| Crystal | Space group | Case | Functional | Remark | Initial-state ΔEB(C 1s), defective minus perfect crystal, for a single atom 2.0 Å from the defect centre (lower signed value of 2 site types there) [eV] | C 1s BE(defective) − BE(pristine), initial state only, 3-atom mean for the higher-valued of 2 kinds of site at 2.0 Å from the defect centre [eV] |
|---|---|---|---|---|---|---|
| 4H-silicon carbide | P6_3mc | silicon-site rhenium (ReSi), 4H, q = -1, Si site (4 × C at 1.89–1.90 Å) | r²SCAN | such values missed their lab check | -0.73 | -0.49 |